Simulation summary

MACE-MPA-0 (machine-learned potential) run on Al2CrN3 (space group Pmmn, orthorhombic) (remark: not the ground state) finished: formation enthalpy = -0.92 eV per atom